Simulation summary

Calculations on ordered GaP<sub>0.6</sub>As<sub>0.4</sub> (Imm2) (lattice parameters set to In<sub>5</sub>P<sub>3</sub>As<sub>2</sub> values) with PET-OMAD-S+D3(BJ) (machine-learned potential) yield a compression modulus of 23 GPa. With rev-vdW-DF2, we obtain for Ta2W2Mo (Fmm2) (-0.8% uniaxial strain along [001]) an atomic volume of 16.5 A^3/atom.